Ni4Pd in Immm; r²SCAN+rVV10; magnetic moment 0.7 μ_B/atom
Al7O2F17 in Cc; r²SCAN; magnetic moment 0.0 μ_B/atom
Co3GaSi2Zr3 in Pnma; PBEsol+DMFT at 600 K with a fixed double counting, paramagnetic; band gap of the paramagnetic state from DMFT 0.0 eV; m*/m_DFT from DMFT 1.29; coefficient of the T-linear electronic heat capacity per formula unit in DMFT 19.9 mJ/(mol K²); largest unscreened (instantaneous) local moment along one axis within DMFT 1.44 μ_B; max. long-lived local moment mz (DMFT, PM phase) 0.26 μ_B
C15 TaV2 in Fd-3m; r²SCAN; magnetic moment 0.0 μ_B/atom
Co3Sn3As4 in P21/c; r²SCAN+rVV10; volumetric mass density 7.93 g/cm³; energy above the convex hull of competing phases 84 meV/atom; E_coh 3.86 eV atom⁻¹; density of states at the Fermi level 0.33 per eV per atom
NiRh2Sb3 in P2_1/m, spin-restricted; r²SCAN+rVV10; volumetric mass density 9.68 g/cm³; E_coh 4.58 eV atom⁻¹; density of states at the Fermi level 0.455 per eV per atom
Mn3As in Cmcm; r²SCAN+rVV10; site magnetic moment (max.) 3.85 μ_B; net magnetization 0.00 T; magnitude of the spin polarisation of the Fermi-level density of states 0.00 %
BaN3NbSn in C2; r²SCAN; volumetric mass density 5.64 g/cm³; energy above the convex hull of competing phases 1 meV/atom; E_coh 5.23 eV atom⁻¹
Cr2O5Sn in Cc; r²SCAN+U+rVV10; site magnetic moment (max.) 2.39 μ_B; net magnetization 0.00 T; lowest energy among non-FM spin configurations, referenced to FM -10 meV per magnetic atom
BCr2Ge(10-10) surface in P6_3/mmc; r²SCAN; surface energy 1.6 J/m2
Co3MoNi3 in Imm2; r²SCAN; enthalpy of formation 0.0 eV atom⁻¹
F2Li2O4PV in Pna2_1; r²SCAN+U; computed direct gap Eg^dir 1.72 eV
Se4Sr2Zr in P2_1/c; r²SCAN; enthalpy of formation -2.0 eV atom⁻¹
Mg4O5Sr in Pmmn; r²SCAN; volumetric mass density 4.08 g/cm³; energy above the convex hull of competing phases 67 meV/atom; E_coh 5.19 eV atom⁻¹
Ni5Pd4 in I4/mmm; r²SCAN; magnetic moment 0.6 μ_B/atom
AgNi2Pd4 in I4/mmm, double counting: fixed, bands: pbesol, kelvin: 600; PBEsol+DMFT at 600 K with a fixed double counting; magnetic-ion PDOS normalized to the total DOS at the poorer DMFT gap edge (0 when the gap is absent or determined by a wide band) 0.00 %
Li2CdGe in F-43m, (311) surface; r²SCAN+D4 (remark: perhaps lowered by a distortion); surface energy 0.8 J/m2
Ga2MnSi3 in Cm; r²SCAN (remark: the magnetic order is undecided); site magnetic moment (max.) 2.29 μ_B; net magnetization 0.10 T; magnitude of the spin polarisation of the Fermi-level density of states 14 %; lowest energy among non-FM spin configurations, referenced to FM -2 meV per magnetic atom
Th5IrGa3P3 in P3m1; r²SCAN; magnetic moment 0.0 μ_B/atom
TlOsO3 in P-31c; r²SCAN; average volume per atom 17 Å3/atom
AlF6KLiRb in Pnma; r²SCAN; volumetric mass density 3.58 g/cm³; energy above the convex hull of competing phases 13 meV/atom; E_coh 4.67 eV atom⁻¹
HIrO2(011) surface in Pmn2_1; r²SCAN+rVV10 (remark: may be polar); surface energy 2.0 J/m2
Ag2GaAlO4 in P-3m1; r²SCAN; average volume per atom 11 Å3/atom
4H-SiC in P63mc; r²SCAN; volumetric mass density 3.22 g/cm³; energy above the convex hull of competing phases -299 meV/atom; E_coh 6.44 eV atom⁻¹; vs lab value: density 3.19 g/cm³ (4-layer polytype, ceramic, sintered, mixed 4H/6H, powder with 0.22 wt% O); SiC (β (cubic), F-43m): cohesive energy 6.34 eV per atom